We ran DFT (PBE) on Mg2SnGeN4 (Pc, no. 7) (-0.75% (100) biaxial strain) and found that its directionally averaged hole effective mass (harmonic mean) is 0.592 m_0, its E_strained − E_unstrained is 1.396 meV per atom and its half-trace of the in-plane stress tensor (compression negative) is -2.152 GPa.
We ran MACE-MPA-0 (machine-learned potential) on SnGe3C4 (P3m1) and found that its average volume per atom is 13.2 Å³ per atom.
We ran SevenNet-0 (machine-learned potential) on Pb2SrTi3O9 (Amm2, no. 38) and found that its lowest zone-center optical phonon frequency (negative if imaginary) is 44.92 cm^-1.
When Mo2O3S3 (Cmm2, no. 35) is calculated with PBE+D3(BJ), the a-axis length is 7.064 angstrom, the lattice parameter b is 9.062 angstrom, the unit-cell edge length c is 5.506 angstrom, the ρ is 3.167 g/cm3 and the average nearest-neighbour interatomic distance is 1.978 angstrom.